DFT results

We ran r²SCAN on a Ga atom (bonded to 5 O; 3.88 Å from the defect) at interstitial H (charge -1; as H on metal; nearest metals Ga at 1.7 Å, Zn at 1.8 Å, Ga at 2.8 Å, Ga at 3.0 Å and Ga at 3.1 Å) in amorphous In-Ga-Zn oxide (In:Ga:Zn = 1:4:1) (remark: such values missed their lab check; a learned potential made the glass; usually not the lowest form at this charge) and found that its ⁷¹Ga QCC (C_Q) is -17.7 MHz and its η (EFG) is 0.70.
When a Ga atom (bonded to 4 O; 3.72 Å from the defect) at interstitial H (charge +1; as a hydroxyl; nearest metals Ga at 2.4 Å, Zn at 2.4 Å, Ga at 2.7 Å, Ga at 2.7 Å and Zn at 2.9 Å) in amorphous Ga-Zn mixed oxide with a molar Ga-to-Zn ratio of 1:1 is calculated with HSE06 on r2SCAN geometries (remark: such values missed their lab check; a learned potential made the glass; includes a lasting rearrangement of the glass), the ⁷¹Ga QCC (C_Q) is -12.7 MHz.
When a Ga atom (bonded to 4 O; 2.33 Å from the defect) at interstitial H (charge -1; as a hydroxyl; nearest metals Ga at 2.3 Å, Ga at 2.4 Å, Ga at 2.4 Å, Zn at 2.7 Å and Ga at 3.1 Å) in amorphous Ga-Zn mixed oxide with a molar Ga-to-Zn ratio of 5:1 is calculated with LAK on r2SCAN geometries (remark: such values missed their lab check; a learned potential made the glass; metals trap two of the electrons; includes a lasting rearrangement of the glass; the sign means little, as η is near 1), the ⁷¹Ga QCC (C_Q) is -37.5 MHz.
We ran r²SCAN on a Ga atom (bonded to 5 O at 1.84 to 2.18 Å) in amorphous In-Ga mixed oxide with a molar In-to-Ga ratio of 1:5 (defect-free, quenched sample 8) (remark: such values missed their lab check; a learned potential made the glass; the sign means little, as η is near 1) and found that its ⁷¹Ga QCC (C_Q) is -17.0 MHz and its η (EFG) is 0.99.